Calculated properties

Task: estimate the PBE result for CdMgGe2O6 (space group R3) (in the MgCdSn2O6 lattice).
Answer: average nearest-neighbour interatomic distance 2.051 Å and avg. NN distance at the Ge site (6 neighbors) 2.017 Å

Task: estimate the PBEsol result for a freestanding sheet of Sc2Sb4Te9.
Answer: average nearest-neighbour interatomic distance 2.927 Å, out-of-plane distance between the outermost atoms 7.402 Å, unit-cell edge length a 4.168 Å, b-axis lattice constant 21.99 Å and avg. NN distance at the Sc site (6 neighbors) 2.925 Å

Q: What does r2SCAN give for TiHfSr2O6 (space group C2/m) (in the Sr2HfSnO6 lattice)?
A: The average nearest-neighbour interatomic distance is 2.136 Å and the avg. NN distance at the Ti site (6 neighbors) is 2.000 Å.

Task: estimate the rev-vdW-DF2 result for SnPbBr4 (space group P2/m) (+1.8% shear strain between [010] and [001]).
Answer: average nearest-neighbour interatomic distance 3.019 Å, shortest Pb–X distance (X in the first shell) 3.048 Å and longest Pb–neighbour distance in the first coordination sphere 3.060 Å

Q: What does PBE give for NbTi2HfN4 (space group P2/m) (applied [100]–[010] shear of +2.25%)?
A: The average nearest-neighbour interatomic distance is 2.154 Å, the shortest Hf–X distance (X in the first shell) is 2.205 Å and the longest Hf–neighbour distance in the first coordination sphere is 2.225 Å.

Task: estimate the r2SCAN result for AuCuO2 (space group R-3m) (on the lattice of LaCuO2).
Answer: average nearest-neighbour interatomic distance 1.981 Å and avg. NN distance at the Au site (6 neighbors) 2.431 Å

Task: estimate the PBEsol result for Pb2HfSnO6 (space group P4mm) (on the lattice of Pb2TiSnO6).
Answer: average nearest-neighbour interatomic distance 2.104 Å and avg. NN distance at the Hf site (6 neighbors) 2.027 Å

Q: What does PBEsol give for AlGa2PAs2 (space group Cm) (+2% (001) biaxial strain, out-of-plane dimension fixed)?
A: The average nearest-neighbour interatomic distance is 2.421 Å, the shortest Ga–X distance (X in the first shell) is 2.379 Å and the longest Ga–neighbour distance in the first coordination sphere is 2.495 Å.

Q: What does PBE give for PbSn2Si5 (space group Pm) (in the Sn2GeSi5 lattice)?
A: The average nearest-neighbour interatomic distance is 2.409 Å and the avg. NN distance at the Pb site (4 neighbors) is 2.648 Å.

Q: What does PBEsol give for TaCrO4 (space group I4_1md) (+3% (001) biaxial strain, out-of-plane dimension fixed)?
A: The average nearest-neighbour interatomic distance is 1.968 Å, the shortest Cr–X distance (X in the first shell) is 1.995 Å and the longest Cr–neighbour distance in the first coordination sphere is 2.044 Å.

Task: estimate the PBEsol result for Bi2HfSrSb2 (space group Aem2) (+3% (100) biaxial strain, out-of-plane dimension fixed).
Answer: average nearest-neighbour interatomic distance 3.086 Å, shortest Sr–X distance (X in the first shell) 3.423 Å and longest Sr–neighbour distance in the first coordination sphere 3.646 Å

Task: estimate the PBE result for a freestanding sheet of BiSbSeTe2 (in the InSbSeTe2 lattice).
Answer: average nearest-neighbour interatomic distance 3.021 Å, out-of-plane distance between the outermost atoms 7.278 Å and avg. NN distance at the Bi site (6 neighbors) 3.073 Å

Task: estimate the PBEsol result for AlRhRu (space group P3m1) (in the CoRhAl lattice).
Answer: average nearest-neighbour interatomic distance 2.498 Å and avg. NN distance at the Ru site (12 neighbors) 2.623 Å

Q: What does PBEsol give for a sheet of SnPtSe4 (+2.25% biaxial strain in its plane)?
A: The average nearest-neighbour interatomic distance is 2.554 Å, the out-of-plane distance between the outermost atoms is 2.925 Å, the shortest Pt–X distance (X in the first shell) is 2.517 Å and the longest Pt–neighbour distance in the first coordination sphere is 2.527 Å.

Task: estimate the PBEsol result for Zr3SrBa2O9 (space group Cmmm) (in the Ba2SrTi3O9 lattice).
Answer: average nearest-neighbour interatomic distance 2.126 Å and avg. NN distance at the Zr site (6 neighbors) 1.974 Å

Q: What does PBEsol give for Zr4CN2 (space group I4/mmm) (uniaxial ε_[110] = +3%, ε_⊥ = 0)?
A: The average nearest-neighbour interatomic distance is 2.273 Å, the shortest Zr–X distance (X in the first shell) is 2.208 Å and the longest Zr–neighbour distance in the first coordination sphere is 2.323 Å.

Q: What does PBE+D3(BJ) give for MoYSe3 (space group P3m1) (uniaxial ε_[11-20] = +1.5%, ε_⊥ = 0)?
A: The average nearest-neighbour interatomic distance is 2.559 Å, the shortest Y–X distance (X in the first shell) is 2.739 Å and the longest Y–neighbour distance in the first coordination sphere is 2.907 Å.

Task: estimate the PBEsol result for CdAg3 (space group Pnnm) (+1% (100) biaxial strain, out-of-plane dimension fixed).
Answer: average nearest-neighbour interatomic distance 2.900 Å, shortest Ag–X distance (X in the first shell) 2.900 Å and longest Ag–neighbour distance in the first coordination sphere 2.972 Å

Q: What does PBEsol give for Ba2SrTi3O9 (space group Amm2) (+2.4% biaxial strain in the (001) plane, other dimensions held)?
A: The average nearest-neighbour interatomic distance is 2.062 Å, the shortest Sr–X distance (X in the first shell) is 2.608 Å and the longest Sr–neighbour distance in the first coordination sphere is 2.901 Å.

Q: What does PBE+D3(BJ) give for ReMo3S8 (space group Pmm2) (uniaxial ε_[010] = +1.5%, ε_⊥ = 0)?
A: The average nearest-neighbour interatomic distance is 2.394 Å, the shortest Mo–X distance (X in the first shell) is 2.398 Å and the longest Mo–neighbour distance in the first coordination sphere is 2.440 Å.

Q: What does PBEsol give for C40 VSi2 (space group P6_222) (+3% (0001) biaxial strain, out-of-plane dimension fixed)?
A: The average nearest-neighbour interatomic distance is 2.491 Å, the shortest V–X distance (X in the first shell) is 2.508 Å and the longest V–neighbour distance in the first coordination sphere is 2.723 Å.

Q: What does LDA give for a freestanding sheet of GaAgSSe (in the InGaSSe lattice)?
A: The average nearest-neighbour interatomic distance is 2.412 Å, the out-of-plane distance between the outermost atoms is 4.624 Å and the avg. NN distance at the Ag site (4 neighbors) is 2.447 Å.

Q: What does PBEsol give for GeWO5 (space group I4mm) (in the SnWO5 lattice)?
A: The average nearest-neighbour interatomic distance is 1.900 Å and the avg. NN distance at the Ge site (5 neighbors) is 1.930 Å.

Q: What does r2SCAN give for MoW2HfN4 (space group P-3m1) (+2.4% (11-20) biaxial strain, out-of-plane dimension fixed)?
A: The average nearest-neighbour interatomic distance is 2.230 Å, the shortest Mo–X distance (X in the first shell) is 2.235 Å and the longest Mo–neighbour distance in the first coordination sphere is 2.241 Å.